compound; space group; functional; effective density of valence states at 300 K [per cm³]; distance to the next valence band of its spin [eV]; distance to the valence top of the other spin [eV]
KSrNpO4; I4mm; DFT (r2SCAN); 1.1e+20; 0.74; 2.34